Task: estimate the r²SCAN result for Cu3Au-type ScIr3.
Answer: frequency of the highest phonon mode 259 cm^-1, DOS-weighted average phonon frequency ω_av 150 cm^-1, Θ_D from the first moment of the phonon DOS 287 K, largest phonon band gap 50 cm^-1, zero-point energy correction 27.8 meV/atom and specific heat capacity at constant volume c_V (T = 298 K) 0.153 kJ/(kg K)

Task: estimate the r²SCAN result for BaB2C2 (I4/mcm, tetragonal) (remark: may be too low, without LO-TO splitting).
Answer: frequency of the highest phonon mode 1222 cm^-1